First-principles data

SCAN+rVV10 predicts that ordered AlP₀.₇₅As₀.₂₅ (R-3m) has a volume of 16 Å³/atom. PET-MAD-S 1.6 (machine-learned potential) predicts that Al₂LiNaO₄ (R-3m) (2 + 2 superlattice) has a volume of 9 Å³/atom. HSE06+D3(BJ) gives Tl2O2ClI (Pmm2) a volume of 23 Å³/atom. SCAN predicts that vacancy-ordered double perovskite Cs2ZrBr6 (Fm-3m) has a volume of 36 Å³/atom.